Calculated properties

Calculations on CaS7Y4 (space group No. 8) with r²SCAN shifted to the HSE06 gap yield a static refractive index n(0) of 2.43, an ε∞ of 5.88, a n at 589 nm of 2.57, a long-wavelength birefringence of 0.100, a Δn at 589 nm of 0.130 and a direct absorption edge (α = 1 μm⁻¹) of 2.93 eV.
Calculations on CsLa3CCl6 (space group C2/m) with r²SCAN+rVV10 shifted to the HSE06 gap yield a static refractive index n(0) of 2.72, an ε∞ of 7.38, a n at 589 nm of 1.93, a long-wavelength birefringence of 0.936, a Δn at 589 nm of 0.783 and a direct absorption edge (α = 1 μm⁻¹) of 0.86 eV.
Calculations on Cd2CsRbSb2 (space group No. 164) with r²SCAN+rVV10 shifted to the HSE06 gap yield a static refractive index n(0) of 3.21, an ε∞ of 10.3, a n at 589 nm of 3.41, a long-wavelength birefringence of 1.292, a Δn at 589 nm of 1.138 and a direct absorption edge (α = 1 μm⁻¹) of 0.77 eV.
With r²SCAN shifted to the HSE06 gap, we obtain for CaCu2HgO6Ra2 (space group No. 123) a static refractive index n(0) of 2.31, an ε∞ of 5.34, a n at 589 nm of 2.70, a long-wavelength birefringence of 0.280, a Δn at 589 nm of 0.720 and a direct absorption edge (α = 1 μm⁻¹) of 2.57 eV.
With r²SCAN+U shifted to the HSE06 gap, we obtain for F10K4Ni3 (space group No. 139) a static refractive index n(0) of 1.49, an ε∞ of 2.23, a n at 589 nm of 1.50, a long-wavelength birefringence of 0.001, a Δn at 589 nm of 0.002 and an Abbe number (νd) of 72.
With r²SCAN+rVV10 shifted to the HSE06 gap, we obtain for TlCeS2Cl (space group P21/m) a static refractive index n(0) of 2.50, an ε∞ of 6.23, a n at 589 nm of 3.02, a long-wavelength birefringence of 0.278, a Δn at 589 nm of 0.527 and a direct absorption edge (α = 1 μm⁻¹) of 2.08 eV.
With r²SCAN shifted to the HSE06 gap, we obtain for benitoite-type KMgO9P3 a static refractive index n(0) of 1.54, an ε∞ of 2.37, a n at 589 nm of 1.55, a long-wavelength birefringence of 0.024, a Δn at 589 nm of 0.025 and an Abbe number (νd) of 87.
Calculations on BaCaS2 (space group No. 166) with r²SCAN+rVV10 shifted to the HSE06 gap yield a static refractive index n(0) of 2.14, an ε∞ of 4.57, a n at 589 nm of 2.23, a long-wavelength birefringence of 0.013, a Δn at 589 nm of 0.020 and an Abbe number (νd) of 16.